BaLaRe2N6 [#123]
functional: DFT (r2SCAN)
mean atomic volume: 12.5 Å^3/atom

Y2Ir3Si [R-3m]
functional: r2SCAN+rVV10
mean atomic volume: 17.2 Å^3/atom

BiSb2As [#31]
functional: r2SCAN+rVV10
mean atomic volume: 29.2 Å^3/atom

Ga2Se5 [#87]
functional: HSEsol
mean atomic volume: 24.0 Å^3/atom

Y4GaS3 [Pm-3m]
functional: DFT (r2SCAN)
mean atomic volume: 22.3 Å^3/atom

BaTiHO2 [#123]
functional: DFT (r2SCAN)
mean atomic volume: 12.9 Å^3/atom

Mg2Ni4Cr3Mo3O24 [Amm2]
functional: DFT (r2SCAN)
mean atomic volume: 12.1 Å^3/atom

TlAgZn2As2Se6 [#23]
functional: DFT (r2SCAN)
mean atomic volume: 26.1 Å^3/atom